DFT results

We ran transition-state theory on rev-vdW-DF2//r2SCAN+rVV10 on bis(acetylacetonato)dicarbonylruthenium adsorbed on a full inhibitor layer of acetic acid (bound by AcOH + OH* → C2H3O2* + H2O; 3.4 per nm²) on amorphous SiO2 surface with an OH density of 4.1 nm⁻² (A = 1.45 nm², P = 10 Pa) (remark: not checked against measurements; crowded by its periodic images; one patch of a glass that a learned potential made; the slab has a lower form; with estimated vibrations) and found that its log10 of the equilibrium fractional coverage by the intact molecule, ignoring reactions (250 °C) is -7.1.